DFT results

low-density amorphous InGaZnO4 (5.24 g/cm³), O atom (bonded to 1 In, 1 Ga and 2 Zn at 1.87 to 2.29 Å), sample 1, generated by quenching, no defect introduced
functional: r²SCAN
remark: such values missed their lab check; a learned potential made the glass
¹⁷O QCC (C_Q): 1.97 MHz
quadrupole asymmetry parameter η: 0.22